First-principles data

At the hybrid DFT (HSE06) level, Hf2 N6 Nb1 V1 Zr2 (P3m1, #156) (1/1 superlattice) (remark: not the ground state) shows a calculated band gap of 0.00 eV.
According to DFT (PBEsol), Cd3HgSe2Te2 (P3m1) has a calculated band gap of 0.00 eV.
According to HSEsol, a 2D slab of Ga1 In1 Se2 (bilayer, 180° twist, Se on top of In) has a calculated band gap of 1.77 eV.
At the DFT (PBEsol) level, H8 Hf2 Sn1 Zr1 (R-3m, #166) (2/2 superlattice) shows a calculated band gap of 0.00 eV.
According to DFT (PBEsol), Al2 As1 P1 (P4/mmm, #123) (1/1 superlattice) has a calculated band gap of 0.00 eV.
At the SCAN level, a 2D slab of TiS2 (titanium disulfide) (bilayer, 180° twist, S on top of Ti) (remark: doubtful: so small a gap may close between the k-points) shows a calculated band gap of 0.09 eV.
According to HSEsol, CsTlCl3 (Fm-3m) has a calculated band gap of 1.67 eV. As measured, CsTlCl3 (perovskite) has an optical gap of 2.5 eV (approximate value).
According to DFT (PBEsol), As1 Co1 Pd1 Sb1 (Pmm2, #25) has a calculated band gap of 0.00 eV.